DFT results

amorphous InGaZnO4, Zn atom (bonded to 4 O; 3.94 Å from the defect) at an O vacancy holding two H (charge 0; as two H on metals; the missing O was bonded to 1 In, 1 Ga and 1 Zn; nearest metals Ga at 1.9 Å, Zn at 2.3 Å, In at 2.5 Å, Ga at 2.8 Å and Ga at 3.1 Å) by r²SCAN (remark: not checked against measurements; a learned potential made the glass; includes a lasting rearrangement of the glass; with the core hole its sign may differ) -> initial-state Zn 1s binding-energy shift (relative to its element's mean in the defect-free film) 0.04 eV, initial-state Zn 1s binding-energy shift (relative to the same atom without the defect) -0.09 eV